Simulation summary

Rb3Ca2USe6 [C2/m] was studied in r2SCAN+rVV10, where its largest spin moment within a sphere equals 1.35 μB. Within r2SCAN+U, Rb₂NaCoF₆ [Immm, orthorhombic] is found to have a largest spin moment within a sphere of 3.16 μB.